Compound  Symmetry  Case  Functional  E_onset (α = 10 μm⁻¹) [eV]  Reflectance R at λ = 589 nm [%]  Refractive index n (λ = 589 nm)  Imaginary refractive index (589 nm)  Refractive index n (λ = 193 nm)  Imaginary refractive index (193 nm)
Ca2OsBiO6  R-3  -2% biaxial strain in the (0001) plane  r²SCAN  1.827  22.46  2.615  0.648  1.871  1.207
LuPO₄ (lutetium(III) phosphate)  I4₁/amd  on the lattice of LuSbO4  PBEsol  5.330  9.992  1.924  0.000  2.467  0.979
CaTi₂O₅  P1̄  -  SCAN  3.598  16.39  2.360  0.000  2.108  1.254
Zn₂CuGaSe₄  Fmm2  -  PBEsol  1.946  34.41  3.617  0.861  1.985  2.377
HfTiSi4C6  Cm  -  r²SCAN  2.666  32.13  3.615  0.081  2.126  1.664
Ga₂Al₄P₅As  P3m1  -4.5% biaxial strain in the (0001) plane  DD-RSH-CAM  3.943  24.84  2.987  0.000  2.184  3.191
Hf4Pt4AlInSb2  I-4  -  HSE06  2.280  40.53  4.486  0.279  2.173  1.891
AuBiO2  P63/mmc  -  r²SCAN  2.538  23.34  2.868  0.053  1.966  1.583